Computed values

crystal; functional; remark; single-step enthalpy barrier at 298 K from separated reactants [kJ mol⁻¹]
gas-phase reaction Sc(OMe)3 + H2O → Sc(OH)(OMe)2 + MeOH; ωB97M(2)//PBE0-D3(BJ); "not checked against measurements; the saddle lies below the separated products; the reactants first form a complex; the barrier from the reactants' complex may be much higher"; -68.5